Formula; Symmetry; Case; Method; Remark; Highest optical phonon frequency at Γ [cm^-1]
ZnLuAlSe4; No. 82; -; AM05; without LO-TO splitting; 370
ZnIrF6; P-31c; -; r²SCAN; without LO-TO splitting; 648
yttrium phosphide; No. 225; -; r²SCAN; without LO-TO splitting; 237
Ga2PAs; No. 115; cell parameters taken from In2PAs; GFN1-xTB (tight binding); without LO-TO splitting; 229
CaLaAuZn; F-43m; -; PBEsol; without LO-TO splitting; 174
Ti3FeRh2; No. 123; -; PET-OMat-S (machine-learned potential); without LO-TO splitting; 287
Co2Pd2Ni3; Cm; -; EAM (force field); without LO-TO splitting; 257
NiAu2AgIn2; No. 160; -; PET-OMat-S (machine-learned potential); without LO-TO splitting; 169